## Cu2CaSi(11-20) surface (space group R-3m, rhombohedral), 8.1 Å film
MS0 results
calculated energy band gap: 0.00 eV

## TiVO4 (space group P21/m), (010) surface, 3.7 Å film
HISS results
calculated energy band gap: 3.46 eV